| compound | system | functional | Al-C internuclear distance for the bond formed in going from reactants to products [Å] | MBO of the Al–C bond that forms in the reaction |
|---|---|---|---|---|
| intermediate of the gas-phase ligand exchange PtH(CH3)(cod) + AlH3 → PtH2(cod) + AlH2(CH3) | singlet, with both the old and the new bonds; cod: 1,5-cyclooctadiene | ωB97X-D3(BJ) | 2.13 | 0.62 |